First-principles data

An O atom (bonded to 4 Zn; 2.10 Å from the defect) at interstitial H (charge -1; as a hydroxyl; nearest metals Zn at 2.4 Å, Zn at 2.5 Å, Zn at 2.6 Å, Zn at 2.6 Å and Zn at 2.8 Å) in a-Ga-Zn-O (cation ratio Ga:Zn = 1:5) was studied in LAK on r2SCAN geometries (remark: such values missed their lab check; a learned potential made the glass; it may ionize in a larger cell; metals trap two of the electrons, and in HSE06 such forms are almost never as stable as charge +1; includes a lasting rearrangement of the glass), where its NQCC C_Q for ¹⁷O equals -1.23 MHz.
Within HSE06 on r2SCAN geometries, an O atom (bonded to 2 In and 2 Zn at 2.04 to 2.22 Å) in amorphous 1:2:1 indium-gallium-zinc oxide (quenched, defect-free, sample ID 6) (remark: such values missed their lab check; a learned potential made the glass; the sign means little, as η is near 1) is found to have a NQCC C_Q for ¹⁷O of -2.13 MHz.
Within HSE06 on r2SCAN geometries, an O atom (bonded to 1 In and 2 Ga; 2.80 Å from the defect) at an O vacancy (charge +2; the missing O was bonded to 1 In and 2 Ga; nearest metals Ga at 1.8 Å, In at 2.1 Å, Ga at 2.6 Å, Ga at 3.2 Å and In at 3.3 Å) in amorphous In-Ga oxide (In:Ga = 1:2) (remark: such values missed their lab check; a learned potential made the glass; includes a lasting rearrangement of the glass) is found to have a NQCC C_Q for ¹⁷O of 5.63 MHz.
An O atom (bonded to 3 Ga; 2.85 Å from the defect) at an O vacancy with one H 2.8 Å away (charge -1; as H on metal; the missing O was bonded to 3 Ga; the metals nearest to the vacant site are Ga at 1.5 Å, Ga at 1.7 Å, Ga at 2.2 Å, Ga at 3.2 Å and Ga at 3.3 Å) in a-In-Ga-O (cation ratio In:Ga = 1:5) was studied in r²SCAN (remark: such values missed their lab check; a learned potential made the glass; metals trap two of the electrons, and in HSE06 such forms are almost never as stable as charge +1), where its NQCC C_Q for ¹⁷O equals 3.14 MHz and its quadrupole asymmetry parameter η equals 0.22.
Within HSE06 on r2SCAN geometries, an O atom (bonded to 2 Ga and 1 Zn at 1.82 to 2.01 Å) in a-Ga-Zn-O (cation ratio Ga:Zn = 5:1) (quenched, defect-free, sample ID 5) (remark: such values missed their lab check; a learned potential made the glass) is found to have a NQCC C_Q for ¹⁷O of 5.57 MHz.
Within HSE06 on r2SCAN geometries, an O atom (bonded to 4 Zn at 1.94 to 2.00 Å) (the highest in coupling of 3 such) in amorphous In-Zn oxide (In:Zn = 1:5) (defect-free, quenched sample 3) (remark: such values missed their lab check; a learned potential made the glass) is found to have a NQCC C_Q for ¹⁷O of 2.93 MHz.
An O atom (bonded to 1 In, 1 Ga and 1 Zn; 3.78 Å from the defect) at an O vacancy holding one H (charge +1; as H on metal; the missing O was bonded to 3 In and 1 Zn; nearest metals In at 2.2 Å, In at 2.5 Å, Zn at 2.5 Å, In at 2.5 Å and In at 3.0 Å) in amorphous 1:3:6 indium-gallium-zinc oxide was studied in HSE06 on r2SCAN geometries (remark: such values missed their lab check; a learned potential made the glass), where its NQCC C_Q for ¹⁷O equals 4.77 MHz.
Within LAK on r2SCAN geometries, an O atom (bonded to 1 In and 3 Zn; 2.77 Å from the defect) at an O vacancy with one H 3.9 Å away (charge -1; as H on metal; the missing O was bonded to 1 In and 3 Zn; the metals nearest to the vacant site are Zn at 1.5 Å, Zn at 1.7 Å, Zn at 1.8 Å, Zn at 2.6 Å and Zn at 2.9 Å) in a-In-Zn-O (cation ratio In:Zn = 1:3) (remark: such values missed their lab check; a learned potential made the glass; metals trap two of the electrons, and in HSE06 such forms are almost never as stable as charge +1) is found to have a NQCC C_Q for ¹⁷O of 2.84 MHz.
Within LAK on r2SCAN geometries, an O atom (bonded to 2 In and 1 Zn; 3.85 Å from the defect) at an O vacancy holding one H (charge -1; as H on metal; the missing O was bonded to 4 In; nearest metals In at 1.8 Å, In at 1.9 Å, In at 2.1 Å, In at 2.8 Å and Ga at 3.7 Å) in amorphous 5:1:3 indium-gallium-zinc oxide (remark: such values missed their lab check; a learned potential made the glass; it may ionize in a larger cell; metals trap two of the electrons, and in HSE06 such forms are almost never as stable as charge +1) is found to have a NQCC C_Q for ¹⁷O of 2.77 MHz.
An O atom (bonded to 1 In and 2 Ga; 2.95 Å from the defect) at interstitial H (charge -1; as a hydroxyl; nearest metals Ga at 2.3 Å, In at 2.8 Å, In at 2.8 Å, In at 2.9 Å and Ga at 2.9 Å) in amorphous 2:3:1 indium-gallium-zinc oxide was studied in HSE06 on r2SCAN geometries (remark: such values missed their lab check; a learned potential made the glass; metals trap two of the electrons, and in HSE06 such forms are almost never as stable as charge +1; includes a lasting rearrangement of the glass), where its NQCC C_Q for ¹⁷O equals 5.36 MHz.
An O atom (bonded to 1 In, 1 Ga and 2 Zn at 1.92 to 2.22 Å) in amorphous In-Ga-Zn oxide (In:Ga:Zn = 1:4:1) (defect-free, quenched sample 3) was studied in r²SCAN (remark: such values missed their lab check; a learned potential made the glass; the sign means little, as η is near 1), where its NQCC C_Q for ¹⁷O equals 1.96 MHz and its quadrupole asymmetry parameter η equals 0.93.
An O atom (bonded to 1 In, 1 Ga and 2 Zn; 3.43 Å from the defect) at interstitial H (charge +1; as a hydroxyl; nearest metals Ga at 2.4 Å, In at 2.6 Å, Zn at 2.7 Å, Ga at 2.9 Å and Zn at 3.4 Å) in amorphous InGaZnO4 of low density (5.24 g/cm³) was studied in r²SCAN (remark: such values missed their lab check; a learned potential made the glass), where its NQCC C_Q for ¹⁷O equals -3.37 MHz and its quadrupole asymmetry parameter η equals 0.69.
Within r²SCAN, an O atom (bonded to 4 Ga; 2.77 Å from the defect) at interstitial H (charge -1; as H on metal; nearest metals Ga at 1.6 Å, Ga at 2.8 Å, Ga at 2.9 Å, Ga at 3.0 Å and Ga at 3.2 Å) in non-crystalline Ga2O3 (remark: such values missed their lab check; a learned potential made the glass; usually not the lowest form at this charge) is found to have a NQCC C_Q for ¹⁷O of 1.79 MHz and a quadrupole asymmetry parameter η of 0.70.
Within HSE06 on r2SCAN geometries, an O atom (bonded to 1 In, 1 Ga and 2 Zn; to 1 In and 3 Zn without the defect; 3.45 Å from the defect) at an O vacancy holding two H (charge 0; as two H on metals; the missing O was bonded to 4 Zn; nearest metals Zn at 1.9 Å, Zn at 1.9 Å, Zn at 1.9 Å, Zn at 2.2 Å and Ga at 3.5 Å) in amorphous 5:1:6 indium-gallium-zinc oxide (remark: such values missed their lab check; a learned potential made the glass) is found to have a NQCC C_Q for ¹⁷O of 2.58 MHz.
Within HSE06 on r2SCAN geometries, an O atom (bonded to 2 In and 1 Zn; 2.73 Å from the defect) at an O vacancy holding one H (charge +1; as H on metal; the missing O was bonded to 2 Ga and 1 Zn; nearest metals Ga at 1.8 Å, Zn at 1.9 Å, Ga at 2.8 Å, Ga at 3.2 Å and In at 3.5 Å) in amorphous In-Ga-Zn oxide (In:Ga:Zn = 10:1:1) (remark: such values missed their lab check; a learned potential made the glass) is found to have a NQCC C_Q for ¹⁷O of 3.24 MHz.
An O atom (bonded to 1 In, 1 Ga and 2 Zn; 3.22 Å from the defect) at an O vacancy holding one H (charge -1; as H on metal; the missing O was bonded to 1 In and 3 Zn; nearest metals Zn at 1.7 Å, Zn at 1.9 Å, Zn at 2.0 Å, In at 2.4 Å and Zn at 3.6 Å) in amorphous 1:1:4 indium-gallium-zinc oxide was studied in LAK on r2SCAN geometries (remark: such values missed their lab check; a learned potential made the glass; it may ionize in a larger cell; metals trap two of the electrons, and in HSE06 such forms are almost never as stable as charge +1; includes a lasting rearrangement of the glass), where its NQCC C_Q for ¹⁷O equals 2.79 MHz.